Q: What does HSE06 ΔSCF on r2SCAN geometries give for a Cd_Zr center in monoclinic ZrO2 (charge 0, atom: O with 1 O at 1.48 Å and 3 Zr at 2.23 to 2.29 Å, 4.5 Å from the defect) (remark: such values missed their lab check)?
A: The O 1s XPS chemical shift vs. the equivalent site in the defect-free crystal is 3.19 eV and the O 1s core-level binding energy shift relative to the average over O sites in the perfect crystal is 2.94 eV.

Q: What does r2SCAN + transition-state theory give for interstitial H in loosely packed, low-density amorphous InGaZnO4 (5.53 g/cm³) (168-atom sample no. 5) (remark: a learned potential made the glass; the activation energy is too high, to judge by measurements)?
A: The activation energy of the defect diffusion coefficient, charge +1, 100–400 °C is 1.40 eV and the log10 of the frequency factor D0 for diffusion in cm²/s, charge +1, 100–400 °C is -1.8.

Task: estimate the optB88-vdW result for HF adsorbed on bare C54-TiSi2(001) (coverage 0.64 per nm², intact) (remark: not checked against measurements; the thin slab distorts; the surface is metastable, as it has a lower form).
Answer: adsorption energy, defined as E(adsorbate/surface) − E(surface) − E(free adsorbate) -0.71 eV

Task: estimate the rev-vdW-DF2//r2SCAN+rVV10 result for the reaction O-[C3H9Si]* + Ir(acac)3 → O-Ir(acac)2* + [C3H9Si]acac (Ir(acac)3 = tris(acetylacetonato)iridium) at a full inhibitor layer of (dimethylamino)trimethylsilane (bound by SiMe3(NMe2) + H* → SiC3H9* + C2H7N; 0.7 per nm²) on methylated amorphous SiO2 (a model of SiOCH), with 2.8 Si-CH3 and 1.4 OH per nm² (1.45 nm² cell) (remark: not checked against measurements; from a constrained structure, not a true saddle; one patch of a glass that a learned potential made; the slab may have a lower form).
Answer: energy of the transition state with respect to the separated reactants 3.32 eV

Task: estimate the r2SCAN+rVV10 result for the reaction Si-CH3 + H2S → Si-SH + CH4 of one molecule with one Si-CH3 bond in OSG (SiCOH) with two methyl groups per three Si atoms (modeled as Si27C18O45H54) (at one 1.85 Å bond picked as typical, with the attacked Si bonded to 3 O and 1 C, and the leaving C to 3 H and 1 Si at angles of 108°, 112° and 113° to the bond, in the product) (remark: the glass is a bond-switching model).
Answer: QTAIM charge of the attacked Si center 3.14 e and net atomic charge of the molecule's S from Bader analysis -0.72 e

Q: What does rev-vdW-DF2 give for substitutional W on one Si site 0.4 Å below the Si-terminated TaSi2(10-12) surface (remark: this method missed its lab check on pure metals)?
A: The W-for-Si substitution energy vs. solid tungsten and silicon is 2.84 eV and the segregation energy relative to the equivalent site 4.2 Å below the surface (negative if this site is favored) is 0.51 eV.

Task: estimate the rev-vdW-DF2//r2SCAN+rVV10 result for the etch step *WCl + *Cl → WCl2(g) (the W is an adatom, and takes Cl from the terrace) on W(110) with a terrace Cl coverage of 3.5 nm⁻² (1.13 nm² cell) (remark: not checked against measurements; the open-shell product is less sure).
Answer: effective barrier including desorption, defined as the largest rise from any state to a later state 7.07 eV

Q: What does harmonic transition-state theory on RPBE//rev-vdW-DF2 give for Si2Cl6(ads) → 2 SiCl3(ads) on Mo3Si(110) with Si termination (remark: only an estimate, as no saddle converged)?
A: The 300 °C reverse rate constant per site at unit coverages, log10(k/s⁻¹) is -10.5 and the log10 of the reactive sticking coefficient at 300 °C is -18.5.

Q: What does r2SCAN+rVV10 give for H-passivated Si(110) (one H per top Si atom) in which 9.6 H/nm² have been swapped for Cl (1.25 nm² cell) (remark: from a provisional projection)?
A: The mean Cl-Si ICOHP for added Cl bonded to 1 Si is -7.23 eV and the avg. Cl-Si bond order from ICOBI, added Cl on 1 Si is 0.91.

Task: estimate the LDA result for anatase TiO2 with 3 Ga for Ti and 3 Ta for Ti in 8 formula units (one quasi-random cell, stress-free, space group P1, the ideal anatase cell's axes a ≤ b) (remark: not checked against measurements; includes local shifts around the defects).
Answer: average polar displacement of Ti along a 0.046 Å, mean Ti polar displacement ⟨ub⟩ 0.054 Å, average polar displacement of Ti along c 0.049 Å and ionic polarisation using formal charges 7.5 μC/cm²

Q: What does PBEsol ΔSCF on r2SCAN+rVV10 geometries give for a Cl atom (in ClSi; bonded to Si) of reacted SiCl2 (split into ClSi (on Ir) and Cl (on Ir)) on bare Ir(111) slab (coverage 0.98 per nm²) (remark: not checked against measurements; other products may be lower)?
A: The BE(Cl 2p3/2) + Φ(adsorbate-free surface) − BE(Cl 2p3/2, Cl bonded to Si in SiCl2 gas) is -1.40 eV.

Q: What does transition-state theory on rev-vdW-DF2//r2SCAN+rVV10 give for pyridine adsorbed on disordered RuO2 on Ru(0001) with an OH density of 3.8 nm⁻² (ruthenium native-oxide model) (1.57 nm² cell) (remark: not checked against measurements; includes a rearrangement of the surface; its electronic state is in doubt; one patch of a glass that a learned potential made)?
A: The molecular desorption activation energy from the local Arrhenius slope at 250 °C is 1.23 eV, the log10 of the rate coefficient for molecular desorption in s⁻¹ at 150 °C is 2.6, the log10 of the rate coefficient for molecular desorption in s⁻¹ at 250 °C is 5.5, the log10 of the rate coefficient for molecular desorption in s⁻¹ at 350 °C is 7.4 and the log10 of the rate coefficient for molecular desorption in s⁻¹ at 450 °C is 8.7.

Task: estimate the DD-r2SCAN result for Pd on Si's site in 4H-SiC [P63mc] (in its lowest form at each charge) (remark: not checked against measurements).
Answer: (0/1-) level relative to the valence band maximum 1.68 eV, pressure dependence of the (0/-1) level above EV, d(ET − EV)/dP 7 meV/GPa and linear pressure coefficient of E_CBM − ε(0/-1) -4 meV/GPa

Task: estimate the HSE06 result for a P_Ge center in rutile GeO2 [P42/mnm] (with the pure elements as reservoirs) (remark: not checked against measurements).
Answer: formation energy for EF in the middle of the band gap -0.44 eV, most stable charge state with the Fermi level at midgap 1 e and ΔEf(q = +1) with the Fermi energy at the VBM -2.34 eV

Task: estimate the B2GP-PLYP-D3(BJ)//ωB97X-D3(BJ) result for the fragmentation of an isolated CoCl2(PH3) molecule into CoCl2⁻ and PH3 upon electron attachment (remark: not checked against measurements; spin-contaminated).
Answer: 0 K thermochemical limit for the reaction -2.00 eV

Q: What does r2SCAN molecular dynamics give for the recoil ejection of F from the surface of amorphous HfO2 with 6.7 OH per nm², then modified (OH replaced by F: 0.8 per nm²) (kick along the outward normal to the F atom, which has 1 F-Hf bond to the surface and is outermost, 1.19 nm² cell at 0 K) (remark: not checked against measurements; a learned potential made the glass)?
A: The estimated residual outward kinetic energy of F after escape, for a recoil energy of 8.827 eV is 0.62 eV and the estimated residual outward kinetic energy of F after escape, for a recoil energy of 10.67 eV is 2.44 eV.

Task: estimate the transition-state theory on r2SCAN+rVV10 result for the reaction Mo(cht)(CO)3 → Mo(cht)(CO)2* + CO* (Mo(cht)(CO)3 = tricarbonyl(cycloheptatriene)molybdenum) on Cu(111) (clean surface) (0.88 nm² cell, gas at 10 Pa) (remark: this method missed its lab check on sticking probabilities; a higher saddle may lie on the way; the adsorbed molecule has a nearly broken bond).
Answer: log₁₀ of the Arrhenius prefactor for the surface reaction starting from the adsorbed state, in s⁻¹, at 250 °C 12.7 and log10 of the rate constant from the adsorbed state in s⁻¹ at 250 °C 9.7

Q: What does ωB97M-V//ωB97X-D3(BJ) give for the gas-phase dissociation Ta(NEt)Br3 → TaBr3 + NEt (remark: not checked against measurements; a ground state's spin is unsure)?
A: The ΔE_diss(0 K) is 6.14 eV.

Task: estimate the RPBE on r2SCAN+rVV10 geometries result for isolated Mo atom on substrate-free 1T-ZrS2 single layer with a cross-layer S vacancy pair on nearest-neighbour top and bottom sites (remark: not checked against measurements; may not be converged; the empty opening is metastable; a trap on the path costs more to leave; assumes that the spin changes freely).
Answer: permeation barrier across the sheet, referenced to the landing site 1.12 eV

Task: estimate the scalar-relativistic r2SCAN result for a free pair of neutral magnesium and zirconium atoms (lowest electronic state found, spin-unrestricted).
Answer: net number of unpaired spins at a separation of 0.2 Å 2, net number of unpaired spins at a separation of 0.25 Å 2, net number of unpaired spins at a separation of 0.3 Å 2, net number of unpaired spins at a separation of 0.35 Å 2, net number of unpaired spins at a separation of 0.4 Å 2 and net number of unpaired spins at a separation of 0.45 Å 2

Task: estimate the a mean-field microkinetic model on r2SCAN+rVV10//rev-vdW-DF2 (worse than guessing on published processes) result for thermal Rh ALD (precursor: Rh(COD)Cp, reactant: HCHO, substrate: Rh(111)) (doses: 10 Pa for 2 s then 100 Pa for 10 s, with 5 s purges, cod: 1,5-cyclooctadiene) (remark: this model missed its lab check; the model has no sink for the precursor's carbon, so any that stays limits growth; the slab's lower magnetic state isn't used; no growth of Rh, with solid C favoured; that may be false, as this functional puts deposition too far uphill).
Answer: net number of Rh atoms deposited per unit area per cycle at 100 °C 0.00 atoms/nm², net number of Rh atoms deposited per unit area per cycle at 200 °C 0.00 atoms/nm², net number of Rh atoms deposited per unit area per cycle at 300 °C 0.00 atoms/nm² and net number of Rh atoms deposited per unit area per cycle at 400 °C 0.00 atoms/nm²

Q: What does LC-ωPBE-D3(BJ)/SMD//B3LYP-D4 give for the aqueous cleavage of the Si-O bond of Si(CH2SiH3)(OH)2-OSiH3 (a cluster model of a low-k film or a silane's monolayer) by water (3 further explicit waters, in pure water, associative path) (remark: this method missed its lab check; the change with temperature is unreliable)?
A: The log10 of the pseudo-first-order Eyring rate constant per bond in s⁻¹ at 80 °C in pure water is -3.9 and the log10 of the pseudo-first-order Eyring rate constant per bond in s⁻¹ at 160 °C in pure water is -2.7.

Task: estimate the ωB97M-V/SMD//B3LYP-D4 result for the aqueous cleavage of the Si-Si bond of Si(OSiH3)(SiH3)(OH)-SiH3 (a cluster model of silicon with oxygen) by water (3 further explicit waters, in pure water, associative path) (remark: this method missed its lab check; the change with temperature is unreliable).
Answer: Gibbs energy of activation at 80 °C taken as the largest increase from the reactants or any preceding minimum 97.4 kJ/mol, log10 of the pseudo-first-order Eyring rate constant per bond in s⁻¹ at 80 °C in pure water -1.5, Gibbs energy of activation at 160 °C taken as the largest increase from the reactants or any preceding minimum 111.6 kJ/mol and log10 of the pseudo-first-order Eyring rate constant per bond in s⁻¹ at 160 °C in pure water -0.5

Task: estimate the TASK result for oxygen vacancy near the a-HfO2/a-InGa3Zn2O8 interface (0.9 Å into the amorphous HfO2 from interface 2, at a site bonded to 2 Hf + 1 Zn) (remark: one site in one model; one charge is only metastable; not converged with the cell's size; a lower structure may be missing; the same calculation in HSE06 missed its lab check).
Answer: thermodynamic transition level ε(+2/+1) relative to the valence band maximum of amorphous InGa3Zn2O8 2.99 eV

Q: What does ωB97M(2)//PBE0-D3(BJ) give for the gas-phase reaction InMe2(CH2SiMe3) → InMe2 + CH2SiMe3 (remark: not checked against measurements)?
A: The bond dissociation enthalpy at 298 K is 278.4 kJ/mol.

Task: estimate the HSE06+D3(BJ)//r2SCAN+rVV10 result for a single Au adatom on bare β-Si3N4(0001) (remark: the same calculation in r2SCAN+rVV10 missed its lab check on metal adatoms; the surface is metastable, as it has a lower form).
Answer: adsorption energy referenced to the isolated gas-phase atom (negative if bound) -2.504 eV

Task: estimate the HSE06 on r2SCAN geometries result for an In atom (neighbours O at 2.14, 2.16, 2.18, 2.21, 2.22 and 2.44 Å; nearest metal In at 3.20 Å; 5.08 Å from the defect) at an O vacancy (charge +1; the missing O was bonded to 2 In and 2 Zn; nearest metals Zn at 1.7 Å, In at 2.3 Å, In at 2.8 Å, Zn at 3.1 Å and Ga at 3.1 Å) in a-In–Ga–Zn–O with cation ratio In:Ga:Zn = 1:1:2 (remark: a learned potential made the glass; it may ionize in a larger cell; this form is never the stable one in HSE06).
Answer: s-orbital spin population in the atom's PAW sphere 0.004 electrons, l = 1 projected spin population in the atom's PAW augmentation sphere 0.001 electrons and l = 2 spin population in the atom's PAW augmentation sphere 0.000 electrons

Q: What does rev-vdW-DF2//r2SCAN+rVV10 give for the reaction Hf(NMe2)4 → Hf(NMe2)3* + NMe2* (Hf(NMe2)4 = tetrakis(dimethylamido)hafnium) at a full inhibitor layer of 1,2,4-triazole (bound by triazole → C2H3N3*; 3.8 per nm²) on Ru(0001) (clean surface) (1.57 nm² cell) (remark: not checked against measurements; an unconfirmed saddle; the inhibitors move aside, over an unknown barrier)?
A: The energy of the transition state with respect to the separated reactants is 0.69 eV, the transition-state energy relative to the adsorbed state is 1.45 eV and the ΔETS = ETS(with inhibitor) − ETS(without inhibitor), best site on each surface is 3.25 eV.

Task: estimate the HSE06 result for Na on Cd's site in wurtzite CdSe [P63mc] (remark: not checked against measurements).
Answer: lowest stable charge state -1 e

Q: What does transition-state theory on HSE06-D3(BJ)//r2SCAN+rVV10 with a ωB97M-V cluster correction give for the reaction Cl* + H* → HCl(g) (recombinative desorption) at two neighbouring rebonded atoms at a step's foot (Si-Cl and Ge-H) on Cl-covered Si(001)-(2×1) with rebonded SB step edges, apart from the reacting sites (4.73 nm² cell) (remark: r2SCAN+rVV10 missed its lab check on barriers; the products lie above the transition state; the saddle may be that of another motion)?
A: The log10 of the rate constant in s⁻¹ at 400 °C is -4.1, the log10 of the rate constant in s⁻¹ at 600 °C is 0.1, the log10 of the rate constant in s⁻¹ at 800 °C is 2.8 and the log10 of the rate constant in s⁻¹ at 1000 °C is 4.6.

Q: What does RPBE//rev-vdW-DF2 give for adsorbed cyclic C(CCH)CCHCHCH on the CoAl(110) surface exposing both Al and Co (remark: the same calculation in rev-vdW-DF2 missed its lab check)?
A: The energy of formation from CH4(g) and H2(g) is 9.91 eV.

Q: What does r2SCAN-D4/SMD//B3LYP-D4 with no outer waters and a literature proton hydration energy give for the reaction [TiO(C2H2O4)(H2O)4]²⁺ ⇌ [Ti(C2O4)(OH)(H2O)3]⁺ + H2O + H⁺ in aqueous solution (ligand, in any protonation state: oxalate) (remark: the same calculation in ωB97M-V/SMD missed its lab check; the method's mean absolute error on like measurements is 4.0 log units)?
A: The ionisation constant pKa at 25 °C is -13.9.